First-principles data

crystal	symmetry	system	functional	remark	result	expt.
Ga2SeS2	Imm2	-	HSE06 with spin–orbit coupling	-	intrinsic carrier conc. (T = 900 K) 1.6e+15 cm⁻³	-
La$_3$N$_5$W	#140	electron transport	r2SCAN with spin–orbit coupling	The undoped crystal's own electrons and holes change the coefficient by 10 μV/K or more up to 10¹⁹ per cm³ at 900 K, and the second set's often at heavier doping and lower temperature too. Those values hang on the gap, and on giving electrons and holes the same relaxation time. r2SCAN usually makes a gap too narrow. HSE06 gives these bands a gap of 1.57 eV	absolute Seebeck coefficient S(T = 300 K) at doping level N = 1e+18 cm⁻³ -645 μV/K; absolute Seebeck coefficient S(T = 300 K) at doping level N = 1e+19 cm⁻³ -447 μV/K; absolute Seebeck coefficient S(T = 300 K) at doping level N = 1e+20 cm⁻³ -257 μV/K; absolute Seebeck coefficient S(T = 300 K) at doping level N = 1e+21 cm⁻³ -98 μV/K	-
huntite-type thulium aluminum borate	-	-	r2SCAN	signs depend on the cell's orientation	piezoelectric stress coefficient e$_{11}$ -0.90 C m⁻²; piezoelectric stress coefficient e$_{14}$ 0.32 C m⁻²	-
1T-platinum ditelluride	-	-	r2SCAN	-	electron-phonon coupling strength 0.34; Σλ_ν/λ for the three lowest phonon branches (ν = 1–3) 49 %; SC transition temperature (Tc) 0.00 K; T$_c$^aniso 0.00 K; electronic heat capacity coefficient renormalised by electron-phonon coupling 3.5 mJ/(K² mol of formula units); DOS at E$_F$ summed over both spin channels 0.37 per eV per atom	-
antiperovskite AlCDy$_3$	-	-	r2SCAN	-	mean onsite force constant of the dysprosium atoms 117 N/m; mean onsite force constant of the aluminum atoms 53 N/m; mean onsite force constant of the carbon atoms 136 N/m	-
Al$_2$O$_6$SiZn	#15	for T = 300 K	r2SCAN	-	phononic part of the thermal conductivity for heat flow along the crystallographic a axis 7.8 W/mK; lattice thermal conductivity along [010] 3.0 W/mK; phonon thermal conductivity parallel to c 5.2 W/mK	-
CuCrP2S6	P21/c	-	r2SCAN+rVV10	-	mean onsite force constant of the copper atoms 98 N/m; mean onsite force constant of the chromium atoms 173 N/m; mean onsite force constant of the phosphorus atoms 370 N/m; mean onsite force constant of the sulfur atoms 167 N/m	-
A15 AuTi$_3$	-	-	r2SCAN	-	orientation-averaged linear CTE (1000 K) 11.1 ppm/K; orientation-averaged linear CTE (1300 K) 11.3 ppm/K	-
chromium tetraboride	#58	-	r2SCAN	-	electron-phonon coupling strength 0.10; Σλ_ν/λ for the three lowest phonon branches (ν = 1–3) 16 %; SC transition temperature (Tc) 0.00 K; T$_c$^aniso 0.00 K; electronic heat capacity coefficient renormalised by electron-phonon coupling 0.92 mJ/(K² mol of formula units); DOS at E$_F$ summed over both spin channels 0.07 per eV per atom	-
MnSbSe4	C2/m	-	r2SCAN+rVV10	-	√⟨u_a²⟩ of Mn at 298 K 0.110 angstrom; r.m.s. amplitude of vibration of manganese parallel to the b axis at 298 K 0.088 angstrom; rms displacement of Mn along c at 298 K 0.084 angstrom; √⟨u_a²⟩ of Sb at 298 K 0.132 angstrom; r.m.s. amplitude of vibration of antimony parallel to the b axis at 298 K 0.086 angstrom; rms displacement of Sb along c at 298 K 0.090 angstrom	-
ZnS	P3m1	-	r2SCAN	-	refractive index n$_⊥$ for polarisation normal to c 2.322; refractive index n$_c$ (E ∥ c) 2.333	ZnS (phase not stated): refractive index = 2.378 (at 589 nm, along c); ZnS (wurtzite, P63mc): refractive index = 2.356 (at 589 nm, in the basal plane)
α′-gallium(III) sulfide	#9	-	r2SCAN	-	CBM shift per unit temperature at room temperature excluding lattice expansion -0.48 meV/K; fixed-lattice zero-point renormalisation of the conduction band edge -81 meV; electron–phonon renormalisation of the conduction band minimum at room temperature with fixed lattice parameters -183 meV	-